Task: estimate the DFT (PBE) result for Sr2ScTaO6 (P4/mmm) (remark: doubtful).
Answer: orientationally averaged effective hole mass (harmonic average) 1.570 mₑ

Task: estimate the DFT (PBE) result for Al1 Ga1 Se3 (#12) (-1% (001) biaxial strain) (remark: doubtful: the gap is so narrow that the bands may be inverted).
Answer: orientationally averaged effective hole mass (harmonic average) 0.469 mₑ

Q: What does MS2 give for WMo3S4Te4 (Pm) (+3% biaxial strain in the (001) plane, other dimensions held)?
A: The orientationally averaged effective hole mass (harmonic average) is 0.982 mₑ.

Task: estimate the r2SCAN meta-GGA result for ordered Hf$_{0.5}$Zr$_{0.5}$GeO$_4$ (#119).
Answer: orientationally averaged effective hole mass (harmonic average) 2.422 mₑ

Task: estimate the r2SCAN+D3(BJ) result for orthorhombic Ba$_2$SiO$_4$ (#62) (at a pressure of 1.5 GPa) (remark: doubtful).
Answer: orientationally averaged effective hole mass (harmonic average) 2.849 mₑ

Q: What does DFT (PBEsol) give for Al1 Nb1 O8 Ta1 Y1 (#3)?
A: The orientationally averaged effective hole mass (harmonic average) is 1.895 mₑ.

Q: What does optB88-vdW give for Ge3 Pb1 Se4 (#6)?
A: The orientationally averaged effective hole mass (harmonic average) is 0.655 mₑ.

Q: What does r2SCAN meta-GGA give for InP3O9 (Cc) (+1.6% biaxial strain in the (001) plane) (remark: doubtful)?
A: The orientationally averaged effective hole mass (harmonic average) is 7.248 mₑ.

Q: What does r2SCAN meta-GGA give for Ge6 Si5 Sn1 (#6) (uniaxially strained by +1.6% along [100])?
A: The orientationally averaged effective hole mass (harmonic average) is 0.137 mₑ, the strain energy per atom is 2.486 meV/atom and the axial stress under uniaxial loading (tensile positive) is 2.280 GPa.

Task: estimate the r2SCAN+D3(BJ) result for Mg2Zn3O5 (Imm2) (-2.25% biaxial strain in the (001) plane) (remark: doubtful).
Answer: orientationally averaged effective hole mass (harmonic average) 0.909 mₑ

Task: estimate the r2SCAN meta-GGA result for ordered ZrGe$_{0.5}$Si$_{0.5}$O$_4$ (#44).
Answer: orientationally averaged effective hole mass (harmonic average) 1.750 mₑ

Task: estimate the BLYP result for La3 O6 Y1 (#6) (-0.5% (001) biaxial strain) (remark: doubtful).
Answer: orientationally averaged effective hole mass (harmonic average) 2.574 mₑ